Task: estimate the PBEsol+DMFT result for GaPt2TiCa [I-4m2].
Answer: largest lasting moment of a d shell in the paramagnet 0.233 μB, largest instantaneous moment of a d shell 1.614 μB and mass enhancement of the quasiparticles 1.120